Compound, System, Theory, Remark, Result
Si–Cl bond scission via acid hydrolysis with H3O⁺(aq) in the post-halogen-etch silicon model cluster SiH2(SiH3)–Cl, "3 additional explicit water molecules, 1 M etchant, associative mechanism", PBE0-D3(BJ)/SMD//B3LYP-D4, "this method missed its lab check; probably too high, as the hydronium must stay beside the bond", "Gibbs free energy of association of the separated reactants into the reactant complex at 25 °C 35.3 kJ mol⁻¹; ΔGIM relative to the sum of the isolated reactants (adduct intermediate, T = 25 °C) 52.6 kJ mol⁻¹; ΔG_TS2 (Si-Cl breaking + H transfer, T = 25 °C, relative to the free reactants) 64.8 kJ mol⁻¹; free energy of the product complex with respect to the isolated reactants at 25 °C 51.4 kJ mol⁻¹"
the aqueous cleavage of the Si-Ge bond of Si(OSiH3)3-GeH3 (a cluster model of SiGe under its native oxide) by HF2⁻, "3 further explicit waters, etchant at 1 mol/L, associative path", PBE0-D3(BJ)/SMD//B3LYP-D4, this method missed its lab check, "Gibbs free energy of association of the separated reactants into the reactant complex at 25 °C 36.9 kJ mol⁻¹; activation free energy from the separated reactants to the first transition state (Si–F bond formation) at 25 °C 54.8 kJ mol⁻¹; free-energy difference at 25 °C (first intermediate, an adduct, minus separated reactants) 40.3 kJ mol⁻¹; G(TS2) − G(separated reactants) for the Si–Ge bond-breaking step at 25 °C 67.0 kJ mol⁻¹; Gibbs energy of the 2nd intermediate with respect to the infinitely separated reactants at 25 °C (bond ruptured, new group attached to the centre) 34.1 kJ mol⁻¹; ΔG‡ of TS3 (step with 2 H transfers) with respect to the separated reactants at 25 °C 47.7 kJ mol⁻¹"
aqueous cleavage of the Hf-O bond of Hf(OH)3-OZr(OH)3 (a cluster model of doped or mixed HfO2) by H3PO4, "3 additional explicit water molecules, 1 M etchant, pathway in which the metal first binds the incoming group", ωB97M-V/SMD//B3LYP-D4, "this method missed its lab check; includes the metal's uptake of water; the metal may hold too few waters; forms with a further bridge, which can be much lower, were left out", "Gibbs free energy of association of the separated reactants into the reactant complex at 25 °C -61.1 kJ mol⁻¹; activation free energy from the separated reactants to the first transition state (Hf–O bond formation) at 25 °C -59.4 kJ mol⁻¹; free energy of intermediate 1 (bond not yet cleaved, new ligand other than water bound to the metal) at 25 °C with respect to the separated reactants -122.6 kJ mol⁻¹; ΔG of TS2 vs. separated reactants (H transfer, 25 °C) -98.6 kJ mol⁻¹; ΔG of the second intermediate vs. separated reactants (bond intact, new ligand other than H2O on the metal, 25 °C) -127.7 kJ mol⁻¹; free energy of the Hf–O bond-forming transition state TS3 relative to the isolated reactants at 25 °C -117.9 kJ mol⁻¹"
NH4⁺-assisted cleavage by F⁻ of the Si–O bond in a Si(OSiH3)3-OH cluster representing SiO2 in water, "3 additional explicit water molecules, 1 M preassociated etchant, associative pathway", LC-ωPBE-D3(BJ)/SMD//B3LYP-D4, this method missed its lab check, "Gibbs free energy of association of the separated reactants into the reactant complex at 25 °C 16.8 kJ mol⁻¹; activation free energy from the separated reactants to the first transition state (Si–F bond formation) at 25 °C 48.2 kJ mol⁻¹; free-energy difference at 25 °C (first intermediate, an adduct, minus separated reactants) 28.9 kJ mol⁻¹; G_rel of intermediate 2 (adduct, 25 °C, reference: reactants at infinite separation) 54.4 kJ mol⁻¹; relative Gibbs energy of TS3 (Si-O scission, 25 °C, separated reactants = 0) 75.3 kJ mol⁻¹; free energy of the product complex with respect to the isolated reactants at 25 °C 29.1 kJ mol⁻¹"
the aqueous oxidation of the Si-Si bond of Si(SiH3)F2-SiH3 (a cluster model of silicon) by H2O2, "3 further explicit waters, etchant at 1 mol/L, multistep oxidation", ωB97M-V/SMD//B3LYP-D4, this method missed its lab check, "Gibbs free energy of association of the separated reactants into the reactant complex at 25 °C 22.2 kJ mol⁻¹; Gibbs free energy of the first transition state (Si-O bond formation and H transfer) relative to the separated reactants at 25 °C 38.7 kJ mol⁻¹; ΔGIM relative to the sum of the isolated reactants (adduct intermediate, T = 25 °C) 37.4 kJ mol⁻¹; ΔG(TS2) vs. separated reactants (Si–O formation, Si–Si and O–O scission, H transfer, 25 °C) 64.1 kJ mol⁻¹; free energy of the product complex with respect to the isolated reactants at 25 °C -528.1 kJ mol⁻¹"
Si–Si oxidation reaction between the HO2⁻ anion and the SiH2(OH)–SiH3 molecular cluster model of silicon in water, "reactants plus 3 explicit H2O, etchant conc. 1 M, multistep oxidative route", r²SCAN-D4/SMD//B3LYP-D4, this method missed its lab check, "Gibbs free energy of association of the separated reactants into the reactant complex at 25 °C -16.2 kJ mol⁻¹; activation free energy from the separated reactants to the first transition state (Si–O bond formation) at 25 °C 13.8 kJ mol⁻¹; ΔGIM relative to the sum of the isolated reactants (adduct intermediate, T = 25 °C) -3.7 kJ mol⁻¹; ΔG(TS2) vs. separated reactants (Si–O formation, Si–Si and O–O scission, H transfer, 25 °C) -15.6 kJ mol⁻¹; free energy of the product complex with respect to the isolated reactants at 25 °C -536.2 kJ mol⁻¹"
the aqueous cleavage of the Si-N bond of Si(SiH3)(NH2)2-NHSiH3 (a cluster model of silicon-rich nitride) by H3PO4, "3 further explicit waters, etchant at 1 mol/L, associative path", PBE0-D3(BJ)/SMD//B3LYP-D4, this method missed its lab check, "Gibbs free energy of association of the separated reactants into the reactant complex at 25 °C -11.9 kJ mol⁻¹; free-energy difference at 25 °C (first intermediate, an adduct, minus separated reactants) -63.3 kJ mol⁻¹; ΔG(separated reactants → TS2) at 25 °C with 2 H transfers in TS2 -31.1 kJ mol⁻¹; G_rel of intermediate 2 (adduct, 25 °C, reference: reactants at infinite separation) -39.2 kJ mol⁻¹; ΔG‡ of TS3 (step with 3 H transfers) with respect to the separated reactants at 25 °C -4.9 kJ mol⁻¹; Gibbs free energy change for forming the third intermediate (adduct) from the isolated reactants at 25 °C -42.4 kJ mol⁻¹"
"aqueous cleavage of the Sn-O bond of Sn(OH)3-OGa(OH)2(H2O) (a cluster model of an oxide of In, Ga, Zn or Sn, such as IGZO or ITO) by oxalic acid", "3 additional explicit water molecules, 1 M etchant, pathway in which the metal first binds the incoming group", PBE0-D3(BJ)/SMD//B3LYP-D4, "this method missed its lab check; includes the metal's uptake of water; the metal may hold too few waters; forms with a further bridge, which can be much lower, were left out", "Gibbs free energy of association of the separated reactants into the reactant complex at 25 °C -43.7 kJ mol⁻¹; activation free energy from the separated reactants to the first transition state (Sn–O bond formation) at 25 °C -37.8 kJ mol⁻¹; free energy of intermediate 1 (bond not yet cleaved, new ligand other than water bound to the metal) at 25 °C with respect to the separated reactants -82.1 kJ mol⁻¹; Gibbs energy at 25 °C of the second transition state, where the tin–oxygen bond forms, referenced to infinitely separated reactants -35.0 kJ mol⁻¹; ΔG of the second intermediate vs. separated reactants (bond intact, new ligand other than H2O on the metal, 25 °C) -110.7 kJ mol⁻¹; relative Gibbs energy of TS3 (Sn-O scission, 25 °C, separated reactants = 0) -68.5 kJ mol⁻¹"
oxidation of the Si-Si bond in the silicon cluster model SiH(SiH3)2-SiH3 by Cl2 in aqueous solution, "3 extra explicit waters, c(etchant) = 1 mol/L, oxidation in one step", ωB97M-V/C-PCM//B3LYP-D4, this method missed its lab check, "Gibbs free energy of association of the separated reactants into the reactant complex at 25 °C 37.1 kJ mol⁻¹; Gibbs energy of the transition state relative to the separated reactants (Si-Cl forms, Si-O forms, Si-Si breaks, Cl-Cl breaks and H transfer, 25 °C) 104.4 kJ/mol; free energy of the product complex with respect to the isolated reactants at 25 °C -340.5 kJ mol⁻¹"
"aqueous cleavage of the Zn-O bond of Zn(OH)(H2O)2-OSn(OH)3 (a cluster model of an oxide of In, Ga, Zn or Sn, such as IGZO or ITO) by oxalic acid", "3 additional explicit water molecules, 1 M etchant, pathway in which the metal first binds the incoming group", PBE0-D3(BJ)/SMD//B3LYP-D4, "this method missed its lab check; includes the metal's uptake of water; the metal may hold too few waters; forms with a further bridge, which can be much lower, were left out", "Gibbs free energy of association of the separated reactants into the reactant complex at 25 °C -119.2 kJ mol⁻¹; activation free energy from the separated reactants to the first transition state (Zn–O bond formation) at 25 °C -103.5 kJ mol⁻¹; free energy of intermediate 1 (bond not yet cleaved, new ligand other than water bound to the metal) at 25 °C with respect to the separated reactants -133.2 kJ mol⁻¹; ΔG of the second intermediate vs. separated reactants (bond intact, new ligand other than H2O on the metal, 25 °C) -130.0 kJ mol⁻¹; relative Gibbs energy of TS3 (Zn-O scission, 25 °C, separated reactants = 0) -109.5 kJ mol⁻¹; free energy of the product complex with respect to the isolated reactants at 25 °C -119.7 kJ mol⁻¹"
aqueous hydrolysis of the silicon model compound SiH2(OH)-Si(OH)3 at the Si-Si bond, "pure water, 3 explicit water molecules added, via the associative pathway", PBE0-D3(BJ)/SMD//B3LYP-D4, this method missed its lab check, "Gibbs free energy of association of the separated reactants into the reactant complex at 25 °C -3.0 kJ mol⁻¹; Gibbs free energy of the first transition state (Si-O bond formation and H transfer) relative to the separated reactants at 25 °C 83.7 kJ mol⁻¹; free-energy difference at 25 °C (first intermediate, an adduct, minus separated reactants) 81.5 kJ mol⁻¹; Gibbs free energy ΔG at 25 °C of the second transition state, in which the Si–Si bond breaks, referenced to infinitely separated reactants 110.5 kJ mol⁻¹; Gibbs energy of the 2nd intermediate with respect to the infinitely separated reactants at 25 °C (bond ruptured, new group attached to the centre) 81.9 kJ mol⁻¹; ΔG‡ of TS3 (step with 3 H transfers) with respect to the separated reactants at 25 °C 78.5 kJ mol⁻¹"
the aqueous cleavage of the Si-O bond of Si(OH)F2-OSi(OH)3 (a cluster model of SiO2) by HF, "3 further explicit waters, etchant at 1 mol/L, associative path", ωB97M-V/SMD//B3LYP-D4, this method missed its lab check, "Gibbs free energy of association of the separated reactants into the reactant complex at 25 °C 8.9 kJ mol⁻¹; activation free energy from the separated reactants to the first transition state (Si–F bond formation) at 25 °C 32.4 kJ mol⁻¹; free-energy difference at 25 °C (first intermediate, an adduct, minus separated reactants) 6.9 kJ mol⁻¹; ΔG of TS2 vs. separated reactants (H transfer, 25 °C) 26.8 kJ mol⁻¹; G_rel of intermediate 2 (adduct, 25 °C, reference: reactants at infinite separation) 24.1 kJ mol⁻¹; free energy of the product complex with respect to the isolated reactants at 25 °C 18.1 kJ mol⁻¹"